Compound & Method & Remark & Result \\
\hline
Pm$\bar{3}$m CoAl(110) on top of R$\bar{3}$m Sb(01$\bar{1}$5), fit 3 & r²SCAN+rVV10 & - & work of separation 1.74 J/m²; shortest distance across 2.44 Å; contact potential 0.836 eV \\
P-4m2 AlInAs2(001) [zincblende (100)] on Fm-3m CsF(100) & r²SCAN+rVV10 & - & work of separation 0.538 J/m²; shortest distance across 2.23 Å; interface dipole 2.55 eV \\
P4$_2$/mnm MgF$_2$(110) on top of P4$_2$/nmc HfO$_2$(100) & r²SCAN+rVV10 & - & work of separation 0.882 J/m²; shortest distance across 2.06 Å; interface dipole 1.52 eV \\
Fm-3m DyH2(111) on P63/mmc Mo2GaC(10-10), fit 3 & r²SCAN+rVV10 & - & work of separation 1.60 J/m²; shortest distance across 1.82 Å; contact potential -1.27 eV \\
P-3m1 Ta2C(0001) on Im-3m W(100), fit 3 & r²SCAN+rVV10 & - & work of separation 5.75 J/m²; shortest distance across 2.61 Å; contact potential 0.828 eV \\
P6/mmm SrAg5(11-21) on Pbcn BiVO4(010) & r²SCAN+rVV10 & this method failed a lab check: work of separation & work of separation 0.986 J/m² \\
P6$_3$/mcm Zr$_5$Si$_3$(0001) on top of P6$_3$/mmc MnTe(0001) & r²SCAN+rVV10 & this method failed a lab check: work of separation & work of separation 1.95 J/m² \\
Pm$\bar{3}$m TaIr$_3$(100) on top of I4/mcm Cr$_5$B$_3$(001) & r²SCAN+rVV10 & - & work of separation 6.89 J/m²; shortest distance across 2.45 Å; contact potential 0.608 eV \\
P6/mmm HfB$_2$(0001) on top of P6$_3$mc AlN(0001)A & r²SCAN+rVV10 & this method failed a lab check: work of separation & work of separation 4.61 J/m² \\
I$\bar{4}$2d CuGaSe$_2$(110) on top of F$\bar{4}$3m BP(110) & r²SCAN+rVV10 & - & work of separation 1.04 J/m²; shortest distance across 2.06 Å; interface dipole -0.671 eV \\
Fm-3m Al(110) on Pnma Nb2C(100), fit 4 & r²SCAN+rVV10 & - & work of separation 3.92 J/m²; shortest distance across 2.04 Å; contact potential 0.656 eV \\
RuAl(110)/Zr-terminated Zr$_2$SnC(0001) stack & r²SCAN+rVV10 & - & work of separation 4.52 J/m²; work of adhesion (at most twice the metal's surface energy) 4.52 J/m²; contact angle 47.6 degrees; spacing 2.45 Å \\
Im$\bar{3}$m Li(110) on top of I4/m Ti$_4$O$_5$(101), fit 4 & r²SCAN+rVV10 & - & work of separation 2.38 J/m²; shortest distance across 1.82 Å; contact potential -1.16 eV \\
Cr(110)/Ta-terminated Ta$_2$AlC(0001) stack & r²SCAN+rVV10 & - & work of separation 4.64 J/m²; work of adhesion (at most twice the metal's surface energy) 4.64 J/m²; spacing 2.39 Å \\
F$\bar{4}$3m AlAs(110) on top of Pnma GeSe(100) & r²SCAN+rVV10 & - & work of separation 0.356 J/m²; shortest distance across 2.67 Å; interface dipole 0.309 eV \\
Pnma Na2S5(110) on Fd-3m Si(110), fit 3 & r²SCAN+rVV10 & - & work of separation 1.16 J/m²; shortest distance across 2.10 Å; interface dipole -1.47 eV \\
Cc Cu$_2$SnS$_3$(010) on top of F$\bar{4}$3m ZnS(110) & r²SCAN+rVV10 & - & work of separation 1.31 J/m²; shortest distance across 2.29 Å; interface dipole 0.359 eV \\
P6$_3$mc ZnO(10$\bar{1}$0) on top of I$\bar{4}$2d MgGeAs$_2$(100) & r²SCAN+rVV10 & - & work of separation 1.32 J/m²; shortest distance across 1.95 Å; interface dipole -0.618 eV \\
Cc Cu$_2$SiSe$_3$(010) on top of P$\bar{4}$m2 AlGaAs$_2$(112) [zincblende (110)] & r²SCAN+rVV10 & - & work of separation 1.49 J/m²; shortest distance across 2.34 Å; interface dipole 0.388 eV \\
Fm-3m MgSe(100) on P63/m Si3N4(10-10) & r²SCAN+rVV10 & - & work of separation 1.62 J/m²; shortest distance across 2.00 Å; interface dipole -1.22 eV \\
P6/mmm LaGa$_2$(0001) on top of P$\bar{4}$2$_1$c Pd$_4$S(001) & r²SCAN+rVV10 & - & work of separation 3.65 J/m²; shortest distance across 2.42 Å; contact potential -0.381 eV \\
Fm$\bar{3}$m Ag(111) on top of R$\bar{3}$m RbSmSe$_2$(10$\bar{1}$4), fit 2 & r²SCAN+rVV10 & this method failed a lab check: work of separation & work of separation 0.726 J/m² \\
Pm$\bar{3}$m LaPd$_3$(110) on top of P6/mmm NbB$_2$(10$\bar{1}$1) & r²SCAN+rVV10 & - & work of separation 2.96 J/m²; shortest distance across 2.10 Å; contact potential -0.267 eV \\
P4/mmm CoPt(001) on I41/amd YSi2(103) & r²SCAN+rVV10 & - & work of separation 4.07 J/m²; shortest distance across 2.35 Å; contact potential 0.959 eV \\